LiCuHfBr6 (R3), +0.75% shear strain between [1-100] and [0001] by PET-OMat-S+D3(BJ) (machine-learned potential) => strain energy 0.031 meV atom⁻¹, shearing stress (τ) 0.047 GPa